First-principles data

rhombohedral La8CoPd3 (R-3m)
functional: DFT (r2SCAN)
remark: doubtful: it includes the strain energy of another functional's geometry
mixing enthalpy with respect to R-3m La2Pd and R-3m La2Co: -12.68 meV/atom